DFT results

harmonic transition-state theory on RPBE//rev-vdW-DF2 run on SiCl3N(C(CH3)(NCH(CH3)2))(CH(CH3)2)* → SiCl2N(C(CH3)(NCH(CH3)2))(CH(CH3)2)* + Cl* on the Ni/Si-terminated NiSi(111) surface (remark: a lower, chelated state may have been missed; the reactant is unbound in this method, so this means little) finished: log₁₀ of the forward rate constant k_f (s⁻¹) at 200 °C = 2.2, log₁₀ of the forward rate constant k_f (s⁻¹) at 300 °C = 4.0, log₁₀ of the forward rate constant k_f (s⁻¹) at 400 °C = 5.2
harmonic transition-state theory on optB88-vdW//rev-vdW-DF2 run on reaction AlH(Cp)* → AlH* + (Cp)* on Al/Ir-terminated IrAl(110) (remark: the same calculation in rev-vdW-DF2 missed its lab check on barriers; only an estimate, as no saddle converged) finished: log₁₀ of the forward rate constant k_f (s⁻¹) at 200 °C = 6.6, log₁₀ of the forward rate constant k_f (s⁻¹) at 300 °C = 7.9, log₁₀ of the forward rate constant k_f (s⁻¹) at 400 °C = 8.7, base-10 logarithm of the per-site reverse rate constant in s⁻¹ at 300 °C and unit coverages = 7.7
harmonic transition-state theory on r2SCAN+rVV10//rev-vdW-DF2 run on RhF6* + H* → RhF5* + HF* on Si-terminated RhSi(011) (MnP-type, b < a < c) (remark: the same calculation in rev-vdW-DF2 missed its lab check on barriers; only an estimate, as no saddle converged; further bonds break past the saddle) finished: 200 °C forward rate constant per site at unit coverages, log10(k/s⁻¹) = 2.0, 300 °C forward rate constant per site at unit coverages, log10(k/s⁻¹) = 4.0, 400 °C forward rate constant per site at unit coverages, log10(k/s⁻¹) = 5.4, base-10 logarithm of the per-site reverse rate constant in s⁻¹ at 300 °C and unit coverages = -7.9
harmonic transition-state theory on rev-vdW-DF2 run on reaction Ti(N(CH3)2)3Cp(NH)* + H* → Ti(N(CH3)2)2Cp(NH)* + HN(CH3)2* on N/Ti-terminated TiN(100) (remark: this method missed its lab check on barriers; a lower path, on which other bonds change too, may exist) finished: 200 °C forward rate constant per site at unit coverages, log10(k/s⁻¹) = 6.0, 300 °C forward rate constant per site at unit coverages, log10(k/s⁻¹) = 7.2, 400 °C forward rate constant per site at unit coverages, log10(k/s⁻¹) = 8.0, base-10 logarithm of the per-site reverse rate constant in s⁻¹ at 300 °C and unit coverages = -10.4
harmonic transition-state theory on rev-vdW-DF2 run on WCl3(a) → WCl2(a) + Cl(a) on the W(110) facet (remark: this method missed its lab check on barriers; the barrier may be far too high, as the path may not begin at the reactant's lowest pose; further bonds break past the saddle) finished: log₁₀ of the forward rate constant k_f (s⁻¹) at 200 °C = 6.8, log₁₀ of the forward rate constant k_f (s⁻¹) at 300 °C = 7.9, log₁₀ of the forward rate constant k_f (s⁻¹) at 400 °C = 8.6, base-10 logarithm of the per-site reverse rate constant in s⁻¹ at 300 °C and unit coverages = 0.2
harmonic transition-state theory on rev-vdW-DF2 run on reaction between an adsorbed hydrogen atom and adsorbed Ti(CH3CH(CH2)CH3)I3 yielding surface-bound TiI3 and CH3CH(CH3)CH3 on the aluminum-terminated Al3Ti(110) surface (remark: this method missed its lab check on barriers; the path may rise further; only an estimate, as no saddle converged) finished: 200 °C forward rate constant per site at unit coverages, log10(k/s⁻¹) = 5.5, 300 °C forward rate constant per site at unit coverages, log10(k/s⁻¹) = 6.9, 400 °C forward rate constant per site at unit coverages, log10(k/s⁻¹) = 7.9, base-10 logarithm of the per-site reverse rate constant in s⁻¹ at 300 °C and unit coverages = 0.2
harmonic transition-state theory on r2SCAN+rVV10//rev-vdW-DF2 run on AlCl2* → AlCl* + Cl* step on the Al-terminated γ-TiAl(110) slab (remark: the same calculation in rev-vdW-DF2 missed its lab check on barriers; the slab's lower magnetic state isn't used) finished: log₁₀ of the forward rate constant k_f (s⁻¹) at 200 °C = 8.8, log₁₀ of the forward rate constant k_f (s⁻¹) at 300 °C = 9.5, log₁₀ of the forward rate constant k_f (s⁻¹) at 400 °C = 10.0, base-10 logarithm of the per-site reverse rate constant in s⁻¹ at 300 °C and unit coverages = 11.5
harmonic transition-state theory on optB88-vdW//rev-vdW-DF2 run on reaction Ru(cod)* + O* → Ru* + cyclo[CH(O)CH2CH2CHCHCH2CH2CH]* on Ru(0001), cod: 1,5-cyclooctadiene (remark: the same calculation in rev-vdW-DF2 missed its lab check on barriers; the saddle is only one stage's, and another may be higher; the barrier may be too low, as DFT didn't follow the whole path; DFT didn't follow the whole path) finished: 200 °C forward rate constant per site at unit coverages, log10(k/s⁻¹) = -15.0, 300 °C forward rate constant per site at unit coverages, log10(k/s⁻¹) = -10.2, 400 °C forward rate constant per site at unit coverages, log10(k/s⁻¹) = -6.8, base-10 logarithm of the per-site reverse rate constant in s⁻¹ at 300 °C and unit coverages = -0.1
harmonic transition-state theory on r2SCAN+rVV10//rev-vdW-DF2 run on elementary step CH3C(O)O* + O* → CH2C(O)O* + OH* on Mo(110) (remark: the same calculation in rev-vdW-DF2 missed its lab check on barriers) finished: 200 °C forward rate constant per site at unit coverages, log10(k/s⁻¹) = -1.3, 300 °C forward rate constant per site at unit coverages, log10(k/s⁻¹) = 1.1, 400 °C forward rate constant per site at unit coverages, log10(k/s⁻¹) = 2.8, base-10 logarithm of the per-site reverse rate constant in s⁻¹ at 300 °C and unit coverages = 8.6
harmonic transition-state theory on rev-vdW-DF2 run on elementary step CH3C(CH)CH2* + * → CH3CCH* + CH2* on Cu(111) (remark: this method missed its lab check on barriers) finished: log₁₀ of the forward rate constant k_f (s⁻¹) at 200 °C = -2.4, log₁₀ of the forward rate constant k_f (s⁻¹) at 300 °C = 0.4, log₁₀ of the forward rate constant k_f (s⁻¹) at 400 °C = 2.3, base-10 logarithm of the per-site reverse rate constant in s⁻¹ at 300 °C and unit coverages = 7.8
harmonic transition-state theory on RPBE//rev-vdW-DF2 run on the reaction HCOOH* → HCO* + OH* on Rh(111) precovered with 6.0 Cl per nm², 1.01 nm² cell (remark: the barrier may be too high, as the path starts above the reactants' lowest state; the reactant is unbound in this method, so this means little) finished: log₁₀ of the forward rate constant k_f (s⁻¹) at 200 °C = -2.2, log₁₀ of the forward rate constant k_f (s⁻¹) at 300 °C = 0.3, log₁₀ of the forward rate constant k_f (s⁻¹) at 400 °C = 2.1
harmonic transition-state theory on r2SCAN+rVV10//rev-vdW-DF2 run on CH2C(O)CHC(CH2)O(a) → CH2C(O)CHC(CH)O(a) + H(a) on the Pt(111) facet (remark: the same calculation in rev-vdW-DF2 missed its lab check on barriers) finished: log₁₀ of the forward rate constant k_f (s⁻¹) at 200 °C = 4.7, log₁₀ of the forward rate constant k_f (s⁻¹) at 300 °C = 6.2, log₁₀ of the forward rate constant k_f (s⁻¹) at 400 °C = 7.4, base-10 logarithm of the per-site reverse rate constant in s⁻¹ at 300 °C and unit coverages = 5.9
harmonic transition-state theory on optB88-vdW//rev-vdW-DF2 run on the reaction SiClCH3* → CH3* + SiCl* on Co/Si-terminated CoSi(100) (remark: the same calculation in rev-vdW-DF2 missed its lab check on barriers) finished: log₁₀ of the forward rate constant k_f (s⁻¹) at 200 °C = 1.8, log₁₀ of the forward rate constant k_f (s⁻¹) at 300 °C = 3.8, log₁₀ of the forward rate constant k_f (s⁻¹) at 400 °C = 5.2, base-10 logarithm of the per-site reverse rate constant in s⁻¹ at 300 °C and unit coverages = 6.4
harmonic transition-state theory on r2SCAN+rVV10//rev-vdW-DF2 run on CH3CH2C* ⟶ CH3CHC* + H* at the Si-terminated (011) facet of PtSi (lattice constants b < a < c) (remark: the same calculation in rev-vdW-DF2 missed its lab check on barriers; the surface itself rearranges) finished: log₁₀ of the forward rate constant k_f (s⁻¹) at 200 °C = 5.2, log₁₀ of the forward rate constant k_f (s⁻¹) at 300 °C = 6.5, log₁₀ of the forward rate constant k_f (s⁻¹) at 400 °C = 7.5, base-10 logarithm of the per-site reverse rate constant in s⁻¹ at 300 °C and unit coverages = 2.4
harmonic transition-state theory on rev-vdW-DF2 run on reaction SiBr* → Br* + Si* on Si-terminated hexagonal MoSi2(10-11) (remark: this method missed its lab check on barriers) finished: log₁₀ of the forward rate constant k_f (s⁻¹) at 200 °C = 6.8, log₁₀ of the forward rate constant k_f (s⁻¹) at 300 °C = 7.8, log₁₀ of the forward rate constant k_f (s⁻¹) at 400 °C = 8.5
harmonic transition-state theory on rev-vdW-DF2 run on the reaction C2* → 2 C* on N-terminated ε-TaN(10-11) (remark: this method missed its lab check on barriers; a much lower path may exist) finished: log₁₀ of the forward rate constant k_f (s⁻¹) at 200 °C = -22.6, log₁₀ of the forward rate constant k_f (s⁻¹) at 300 °C = -16.4, log₁₀ of the forward rate constant k_f (s⁻¹) at 400 °C = -12.1, base-10 logarithm of the per-site reverse rate constant in s⁻¹ at 300 °C and unit coverages = -7.0
harmonic transition-state theory on r2SCAN+rVV10//rev-vdW-DF2 run on SiF3(a) → SiF2(a) + F(a) on the Ir(111) facet (remark: the same calculation in rev-vdW-DF2 missed its lab check on barriers) finished: log₁₀ of the forward rate constant k_f (s⁻¹) at 200 °C = -3.9, log₁₀ of the forward rate constant k_f (s⁻¹) at 300 °C = -0.9, log₁₀ of the forward rate constant k_f (s⁻¹) at 400 °C = 1.2, base-10 logarithm of the per-site reverse rate constant in s⁻¹ at 300 °C and unit coverages = 8.8
harmonic transition-state theory on RPBE//rev-vdW-DF2 run on loss of one H atom from adsorbed AlH(CH3)Cl to the Al/Rh-terminated RhAl(110) surface, leaving Al(CH3)Cl* and H* finished: log₁₀ of the forward rate constant k_f (s⁻¹) at 200 °C = 13.0, log₁₀ of the forward rate constant k_f (s⁻¹) at 300 °C = 13.0, log₁₀ of the forward rate constant k_f (s⁻¹) at 400 °C = 13.0, base-10 logarithm of the per-site reverse rate constant in s⁻¹ at 300 °C and unit coverages = 12.9, reactive sticking coefficient at 300 °C (log10) = 0.0
harmonic transition-state theory on rev-vdW-DF2 run on the reaction RuCl* → Ru* + Cl* on Al-terminated RuAl(100) precovered with 5.6 CH3 per nm², 1.07 nm² cell (remark: this method missed its lab check on clean surfaces' barriers) finished: log₁₀ of the forward rate constant k_f (s⁻¹) at 200 °C = 11.9, log₁₀ of the forward rate constant k_f (s⁻¹) at 300 °C = 12.0, log₁₀ of the forward rate constant k_f (s⁻¹) at 400 °C = 12.1, base-10 logarithm of the per-site reverse rate constant in s⁻¹ at 300 °C and unit coverages = 10.0
harmonic transition-state theory on rev-vdW-DF2 run on elementary step CH3CCHC(CH3)O* → CH3C(CH)O* + CH3C* on CoAl(110) with mixed Al/Co termination (remark: this method missed its lab check on barriers) finished: log₁₀ of the forward rate constant k_f (s⁻¹) at 200 °C = 8.7, log₁₀ of the forward rate constant k_f (s⁻¹) at 300 °C = 9.6, log₁₀ of the forward rate constant k_f (s⁻¹) at 400 °C = 10.2, base-10 logarithm of the per-site reverse rate constant in s⁻¹ at 300 °C and unit coverages = 2.6
harmonic transition-state theory on RPBE//rev-vdW-DF2 run on *CH2NH2 → *CH2 + *NH2 on the Si-terminated (112) facet of tetragonal-phase WSi2 finished: log₁₀ of the forward rate constant k_f (s⁻¹) at 200 °C = 2.2, log₁₀ of the forward rate constant k_f (s⁻¹) at 300 °C = 4.1, log₁₀ of the forward rate constant k_f (s⁻¹) at 400 °C = 5.4
harmonic transition-state theory on optB88-vdW//rev-vdW-DF2 run on the reaction OH* → H* + O* on Ru/Si-terminated CsCl-type RuSi(110) (remark: the same calculation in rev-vdW-DF2 missed its lab check on barriers) finished: log₁₀ of the forward rate constant k_f (s⁻¹) at 200 °C = -0.4, log₁₀ of the forward rate constant k_f (s⁻¹) at 300 °C = 1.8, log₁₀ of the forward rate constant k_f (s⁻¹) at 400 °C = 3.4, base-10 logarithm of the per-site reverse rate constant in s⁻¹ at 300 °C and unit coverages = 2.2
harmonic transition-state theory on rev-vdW-DF2 run on splitting of chemisorbed SiF2I2 into adsorbed SiF2I and an iodine adatom on Si-terminated NiSi2(111) (remark: this method missed its lab check on barriers) finished: log₁₀ of the forward rate constant k_f (s⁻¹) at 200 °C = 9.9, log₁₀ of the forward rate constant k_f (s⁻¹) at 300 °C = 10.4, log₁₀ of the forward rate constant k_f (s⁻¹) at 400 °C = 10.7, base-10 logarithm of the per-site reverse rate constant in s⁻¹ at 300 °C and unit coverages = 0.7, reactive sticking coefficient at 300 °C (log10) = -2.9
harmonic transition-state theory on RPBE//rev-vdW-DF2 run on CH3C(CH)(CH3)NH2(a) → CH3C(C)(CH3)NH2(a) + H(a) on the Co(0001) facet finished: log₁₀ of the forward rate constant k_f (s⁻¹) at 200 °C = 10.0, log₁₀ of the forward rate constant k_f (s⁻¹) at 300 °C = 10.6, log₁₀ of the forward rate constant k_f (s⁻¹) at 400 °C = 11.0, base-10 logarithm of the per-site reverse rate constant in s⁻¹ at 300 °C and unit coverages = 8.3
harmonic transition-state theory on optB88-vdW//rev-vdW-DF2 run on splitting of chemisorbed C2H5 into adsorbed C2H4 and a hydrogen adatom on Si-terminated Mo3Si(110) (remark: the same calculation in rev-vdW-DF2 missed its lab check on barriers) finished: log₁₀ of the forward rate constant k_f (s⁻¹) at 200 °C = 0.5, log₁₀ of the forward rate constant k_f (s⁻¹) at 300 °C = 2.5, log₁₀ of the forward rate constant k_f (s⁻¹) at 400 °C = 4.0, base-10 logarithm of the per-site reverse rate constant in s⁻¹ at 300 °C and unit coverages = 9.6
harmonic transition-state theory on RPBE//rev-vdW-DF2 run on the reaction Ir(cod)* → Ir* + cod* on Si-terminated IrSi(011) (axes b < a < c), cod: 1,5-cyclooctadiene (remark: only an estimate, as no saddle converged) finished: log₁₀ of the forward rate constant k_f (s⁻¹) at 200 °C = -9.4, log₁₀ of the forward rate constant k_f (s⁻¹) at 300 °C = -5.2, log₁₀ of the forward rate constant k_f (s⁻¹) at 400 °C = -2.3, base-10 logarithm of the per-site reverse rate constant in s⁻¹ at 300 °C and unit coverages = 11.6
harmonic transition-state theory on r2SCAN+rVV10//rev-vdW-DF2 run on the reaction HCN* → CH* + N* on Al-terminated Al3Ta(110) (remark: the same calculation in rev-vdW-DF2 missed its lab check on barriers) finished: log₁₀ of the forward rate constant k_f (s⁻¹) at 200 °C = 6.7, log₁₀ of the forward rate constant k_f (s⁻¹) at 300 °C = 7.9, log₁₀ of the forward rate constant k_f (s⁻¹) at 400 °C = 8.7, base-10 logarithm of the per-site reverse rate constant in s⁻¹ at 300 °C and unit coverages = 3.7, reactive sticking coefficient at 300 °C (log10) = 0.0